DFT results

Formula	System	Theory	Remark	A_iso(⁷⁵As) [MHz]	⁷⁵As anisotropic HFCC (A∥ − A_iso)/2 [MHz]
gallium(III) arsenide (GaAs)	Ga-site Na, charge -1, spin 1/2, about C3v symmetry, nucleus: As with 4 Ga at 2.45 to 2.46 Å, 3.59 Å from the atom with the most spin, mean of 3 alike	DD-PBE0 on HSE06 geometries	the isotropic part lacks core polarization	23.8	18.7